* amorphous SiO2 film surface with an areal OH density of 4.1/nm², reaction O-[C3H9Si]* + TiI4 → O-TiI3* + [C3H9Si]I at a full inhibitor layer of (dimethylamino)trimethylsilane (bound by SiMe3(NMe2) + H* → SiC3H9* + C2H7N; 2.8 per nm²), less one molecule per cell,, 1.45 nm² cell: r2SCAN+rVV10 (remark: one patch of a glass that a learned potential made; the slab has a lower form) reacting Si-I distance at the transition state 3.95 Å, reacting Ti-O distance at the transition state 1.96 Å, reacting Si-O distance at the transition state 2.81 Å, reacting Ti-I distance at the transition state 2.70 Å